Simulation summary

Crystal & Case & Functional & Remark & Quadrupole coupling C_Q of ¹⁷O [MHz] \\
\hline
amorphous InGaZnO4 & O atom (bonded to 2 In and 1 Zn; 2.76 Å from the defect) at an O vacancy (charge 0; the missing O was bonded to 1 In, 1 Ga and 2 Zn; nearest metals Zn at 1.5 Å, Ga at 2.0 Å, Zn at 2.3 Å, In at 2.9 Å and Ga at 3.3 Å) & LAK on r2SCAN geometries & such values missed their lab check; a learned potential made the glass; the sign means little, as η is near 1 & -3.67 \\